Computed values

## BeSrRbCl5 in C2/c
r²SCAN+rVV10 results
effective mass mn* for electrons 2° away from the c axis: 0.53 mₑ
effective mass of electrons in the plane perpendicular to that direction: 0.48 mₑ

## Ba6Rh2AsBr3 in C2/m
r²SCAN+rVV10 results
me* (5° from [101]): 0.83 mₑ
electron mass parallel to the b-axis: 2.4 mₑ
me* (8° from [10−1]): 3.1 mₑ

## C13H15N3S in Cc
r²SCAN+rVV10 results
electron mass parallel to the b-axis: 2.2 mₑ
electron effective mass along the c axis: 14 mₑ
conduction-band effective mass along the bc-plane normal: 40 mₑ

## C2H4LiNaO5 in P-1
r²SCAN+rVV10 results
electron effective mass in a direction tilted 6 degrees from the a axis: 1.4 mₑ
me* at 5° from b: 11 mₑ

## TaNa2FrSe4 in I-42m
r²SCAN+rVV10 results
me* (∥ ab): 1.3 mₑ
electron effective mass along the c axis: 0.83 mₑ

## AlZnLa3S7 in P6_3
r²SCAN results
me* (∥ ab): 0.91 mₑ
electron effective mass along the c axis: 3.1 mₑ

## C21H16FN in P-1
r²SCAN+rVV10 results
me* (18° from [101]): 4.7 mₑ
effective mass of electrons at an angle of 24° to the normal of the (100) plane: 9.1 mₑ
me* at 17° from b: 16 mₑ

## WLuO4 in P2/c
r²SCAN+U results
effective mass of electrons at an angle of 7° to the normal of the (100) plane: 2.3 mₑ
effective mass mn* for electrons 7° away from the c axis: 4.5 mₑ
electron mass parallel to the b-axis: 7.4 mₑ

## AlBaRbF6 in P-31c
r²SCAN results
me* (∥ ab): 0.67 mₑ
electron effective mass along the c axis: 0.46 mₑ

## MoCa2SrN4 in Pbca
r²SCAN results
effective mass of electrons along the crystallographic a axis: 0.96 mₑ
electron effective mass along the c axis: 1.8 mₑ
electron mass parallel to the b-axis: 6.0 mₑ

## V2HfLi3S6 in C2/m
r²SCAN results
electron mass parallel to the b-axis: 14 mₑ
electron effective mass in a direction tilted 6 degrees from the a axis: 30 mₑ

## NaCs2BP2 in C2/m
r²SCAN+rVV10 results
me* (6° from [10−1]): 0.37 mₑ
me* (6° from [101]): 0.66 mₑ
electron mass parallel to the b-axis: 0.96 mₑ

## CaGeO3 in I41/a
r²SCAN results
me* (∥ ab): 0.43 mₑ
electron effective mass along the c axis: 0.44 mₑ

## MnGe4Se5 in I4
r²SCAN results
me* (∥ ab): 0.34 mₑ
electron effective mass along the c axis: 0.28 mₑ

## SrZnCrP2O8 in P-1
r²SCAN+U results
effective mass of electrons at an angle of 12° to the normal of the (100) plane: 0.70 mₑ
effective mass of electrons (26° from the normal to the a–c plane): 0.75 mₑ
me* (16° from [01−1]): 1.1 mₑ

## Sr2Ag2NpS5 in C2/m
r²SCAN results
electron mass parallel to the b-axis: 6.4 mₑ
electron mass 11° off the ab-plane normal: 8.1 mₑ

## SrAgIO6 in P312
r²SCAN results
me* (∥ ab): 3.5 mₑ

## Mg2AlTaN4 in Pmn21
r²SCAN results
electron effective mass along the c axis: 0.86 mₑ
effective mass of electrons along the crystallographic a axis: 1.1 mₑ
electron mass parallel to the b-axis: 1.3 mₑ

## C15H12BrClN2O3 in Cc
r²SCAN+rVV10 results
electron mass parallel to the b-axis: 0.96 mₑ
effective mass of electrons at an angle of 2° to the normal of the (100) plane: 2.2 mₑ

## trigonal silver fulminate (AgCNO)
r²SCAN results
me* (∥ ab): 3.1 mₑ
electron effective mass along the c axis: 1.1 mₑ

## CeNa5Se4 in Immm
r²SCAN+rVV10 results
effective mass of electrons along the crystallographic a axis: 7.2 mₑ

## C19H14Cl2O3 in P21
r²SCAN+rVV10 results
electron mass parallel to the b-axis: 2.7 mₑ
effective mass of electrons along the crystallographic a axis: 9.8 mₑ

## Co2TlO4 in P2/m
r²SCAN+U results
me* (22° from [10−1]): 0.92 mₑ
electron mass parallel to the b-axis: 1.1 mₑ
me* (3° from [101]): 2.3 mₑ

## PtNaCsP2 in Cmcm
r²SCAN+rVV10 results
electron effective mass along the c axis: 0.088 mₑ
effective mass of electrons along the crystallographic a axis: 0.59 mₑ
electron mass parallel to the b-axis: 0.92 mₑ

## USc2Cs2Te6 in C2/m
r²SCAN+rVV10 results
effective mass of electrons along the crystallographic a axis: 3.8 mₑ
electron mass parallel to the b-axis: 6.0 mₑ

## HgP2 in P2_1/c
r²SCAN results
conduction-band effective mass normal to the (001) plane: 0.16 mₑ
effective mass of electrons along the crystallographic a axis: 0.25 mₑ
electron mass parallel to the b-axis: 0.29 mₑ

## Ni5Nb3Sb5 in C2
r²SCAN results
effective mass of electrons at an angle of 14° to the normal of the (100) plane: 0.64 mₑ
electron mass parallel to the b-axis: 0.86 mₑ
effective mass mn* for electrons 14° away from the c axis: 5.4 mₑ

## Rb2GeB4O9 in P2_1
r²SCAN results
electron effective mass in a direction tilted 9 degrees from the a axis: 0.58 mₑ
electron mass 9° off the ab-plane normal: 0.61 mₑ
electron mass parallel to the b-axis: 0.62 mₑ

## C7H9FO3 in P2_12_12_1
r²SCAN+rVV10 results
effective mass of electrons along the crystallographic a axis: 5.6 mₑ
electron effective mass along the c axis: 17 mₑ
electron mass parallel to the b-axis: 48 mₑ

## ErGdCs2Te4 in P-3m1
r²SCAN+rVV10 results
me* (∥ ab): 0.51 mₑ
electron effective mass along the c axis: 0.68 mₑ

## IrS2 in Pnma
r²SCAN results
electron mass parallel to the b-axis: 1.2 mₑ
effective mass of electrons along the crystallographic a axis: 1.3 mₑ
electron effective mass along the c axis: 2.0 mₑ

## Mn3Cr2Ti(PO4)6 in P1
r²SCAN+U results
me* (3° from [11−1]): 0.97 mₑ
effective mass mn* for electrons 4° away from the c axis: 3.0 mₑ
me* (5° from [1−10]): 4.1 mₑ